DFT results

formula	symmetry	system	theory	theoretical E_gap [eV]
ScNb₂Si₂	P4/mbm	(100) face, film thickness 17.1 Å	WC	0.00
MoRhP	Pnma	(010) face, film thickness 7.8 Å	HISS	0.00